First-principles data

With r²SCAN, we obtain for MgHf3N4 (space group I4/mmm) (+2.25% uniaxial strain along [001]) an avg. transverse strain ε_T of -0.357 %.
With GGA-PBEsol, we obtain for AgAuCe2Si2 (space group P3m1) (-3% uniaxial deformation along [1-100]) an avg. transverse strain ε_T of 1.323 %.
Calculations on TaMnNiRh (space group I-4m2) (+0.75% uniaxial strain along [001]) with GGA-PBEsol yield an avg. transverse strain ε_T of -0.281 %.
Calculations on rhodochrosite (MnCO3) (space group R-3c) (-2% uniaxial strain along [0001]) with r²SCAN yield an avg. transverse strain ε_T of 0.505 %.
Calculations on LiP2Pd2Sm (space group P-3m1) (+1.2% uniaxial deformation along [1-100]) with GGA-PBEsol yield an avg. transverse strain ε_T of -0.429 %.
Calculations on W2TiMoTe8 (space group P3m1) (-0.8% uniaxial strain along [1-100]) with r2SCAN+rVV10 yield an avg. transverse strain ε_T of 0.194 %.
Calculations on 1T-HfSe2 (space group P-3m1) (+1.5% uniaxial strain along [1-100]) with HSE06+D3 yield an avg. transverse strain ε_T of -0.218 %.
Calculations on TmCuGe (space group P63mc) (-2.4% uniaxial strain along [11-20]) with GGA-PBEsol yield an avg. transverse strain ε_T of 1.097 %.
Calculations on GeMo3Nb3Pb (space group R3) (+3% uniaxial deformation along [0001]) with r²SCAN yield an avg. transverse strain ε_T of -0.904 %.
Calculations on famatinite (Cu3S4Sb) (+0.8% uniaxial deformation along [110]) with r²SCAN yield an avg. transverse strain ε_T of -0.261 %.
Calculations on CHfN3Ti3 (space group P4/mmm) (+4.5% uniaxial deformation along [110]) with r²SCAN yield an avg. transverse strain ε_T of -0.986 %.
With r²SCAN, we obtain for Ti3RuZn2 (space group P4/mmm) (+2% uniaxial strain along [001]) an avg. transverse strain ε_T of -0.642 %.